Simulation summary

| crystal | space group | functional | result |
|---|---|---|---|
| Ba3Na4P4 | Immm, No. 71 | r²SCAN+SOC | valence-band spin splitting 0.00 meV; k-linear spin-splitting coefficient of the valence band 0.00 eV Å; conduction band spin-splitting energy 0.00 meV; conduction-band spin-splitting coefficient α 0.00 eV Å |
| Ga2BaI4 | C2/m, No. 12 | r²SCAN+SOC | valence-band spin splitting 0.00 meV; k-linear spin-splitting coefficient of the valence band 0.00 eV Å; conduction band spin-splitting energy 0.00 meV; conduction-band spin-splitting coefficient α 0.00 eV Å |
| VGaMg2N4 | Pmn21, No. 31 | r²SCAN+SOC | valence-band spin splitting 0.00 meV; conduction band spin-splitting energy 0.00 meV |
| magnesia (MgO) | P63mc, No. 186 | r²SCAN+SOC | valence-band spin splitting 0.00 meV; conduction band spin-splitting energy 0.00 meV |
| Na2PtO2 | Immm | r²SCAN+SOC | valence-band spin splitting 0.00 meV; k-linear spin-splitting coefficient of the valence band 0.00 eV Å; conduction band spin-splitting energy 0.00 meV; conduction-band spin-splitting coefficient α 0.00 eV Å |
| Zr3SiO8 | I-42m, No. 121 | r²SCAN+SOC | valence-band spin splitting 0.00 meV; conduction band spin-splitting energy 0.00 meV |
| AlNaRb2Sb2 | Ibam, No. 72 | r²SCAN+SOC | valence-band spin splitting 0.00 meV; k-linear spin-splitting coefficient of the valence band 0.00 eV Å; conduction band spin-splitting energy 0.00 meV; conduction-band spin-splitting coefficient α 0.00 eV Å |
| Mo3InMgLiO12 | P-1, No. 2 | r²SCAN+SOC | valence-band spin splitting 0.00 meV; k-linear spin-splitting coefficient of the valence band 0.00 eV Å; conduction band spin-splitting energy 0.00 meV; conduction-band spin-splitting coefficient α 0.00 eV Å |